Calculated properties

Within r2SCAN+rVV10, a bilayer of α-In2Se3 (fourfold side up) on α-In2Se3 (fourfold side down) with its upper layer shifted 5/12 of the cell's long diagonal from AbBcA AcBbA stacking (under a vertical pressure of 2 GPa, sites lettered from the bottom, anions in capitals, AbBcA BaCcB is at 1/3) (remark: not checked against measurements; a layer's own planes slip at some shifts, so it may keep its form only by symmetry) is found to have an energy (enthalpy) relative to AbBcA BaCcB stacking of 17.56 meV per unit cell, an interlayer spacing between the facing atomic planes of 2.798 Å and an electrostatic potential step (vacuum above minus below) of 83.6 mV.